Simulation summary

formula  symmetry  method  result
Pd5Ag7  C2/m  r2SCAN  ρλ product along the least favorable axis 16.8 ×10⁻¹⁶ Ω m²
Ni4PtRh4  I4/mmm  r2SCAN  mean imaginary dielectric constant ε₂ due to interband transitions at wavelengths of 800 to 2500 nm 70